DFT results

Ca2Mg2HfScGe4 in Amm2, -1.6% biaxial strain in the (001) plane | DFT (PBEsol) | density of states within about 0.2 eV of the Fermi level: 0.368 states/eV per atom | energy relative to the unstrained cell: 5.541 meV/atom | mean in-plane stress, positive in tension: -2.655 GPa